OZn, complex of an Ag atom occupying a Zn lattice site and a S atom occupying an O lattice site, charge 0, spin 1/2, about C3v symmetry, nucleus: Zn with 4 O at 1.95 to 2.01 Å, 2.95 Å from the atom with the most spin, mean of 3 alike by PBEsol on HSE06 geometries => quadrupole coupling eQVzz/h of ⁶⁷Zn -6.03 MHz, net spin on the atom (in its Voronoi cell) 0.004 electrons